Simulation summary

Task: estimate the DFT-r2SCAN result for CuHgTeBr (space group Pmma, #51).
Answer: bulk modulus B0 28 GPa

Q: What does DFT (LDA) give for Ti2AuC (space group P4/nmm, #129)?
A: The E_f is -0.68 eV/atom.

Q: What does r2SCAN+rVV10 give for Ni2SnSe2 (space group I4/mmm, #139)?
A: The cell volume per atom is 18.2 Å3/atom.

Q: What does DFT-r2SCAN give for Ag5V2O8 (space group P1, #1)?
A: The net magnetization is 0.00 μB per atom.

Task: estimate the HSE06+D3 result for Bi2GeI2 (space group R-3m, #166).
Answer: net magnetization 0.00 μB per atom

Task: estimate the r2SCAN+rVV10 result for rutile ZnF2 (space group P42/mnm).
Answer: crystal density 5.02 g/cm3, energy relative to competing phases -2557 meV per atom and cohesive energy 3.77 eV/atom
In experiments on it, the density is 4.95 g/cm³ (298 K) and the cohesive energy is 3.63 eV per atom (heats of formation).

Task: estimate the DFT-r2SCAN result for the (112) surface of Li2AgSbS4 (space group I-42m).
Answer: E_surf 0.44 J/m2

Task: estimate the r2SCAN+rVV10 result for Ni7Ga16SeS32 (space group C2/m, #12).
Answer: cell volume per atom 19.7 Å3/atom

Q: What does DFT-r2SCAN give for Fe3Te4 (space group C2/m, #12) (remark: the magnetic order is undecided)?
A: The net magnetization is 0.00 μB per atom.

Task: estimate the DFT-r2SCAN result for the neutral Zn vacancy in Mg2Zn22S23 (space group Pm, #6) (Zn-rich).
Answer: formation energy 0.74 eV

Task: estimate the DFT-r2SCAN result for the (10-10) surface of NiPt2SnSb2 (space group P63/mmc).
Answer: Ead of H using r²SCAN -0.29 eV

Task: estimate the DFT-r2SCAN result for Na2CaOsN4 (space group I-42m, #121).
Answer: E_f -0.37 eV/atom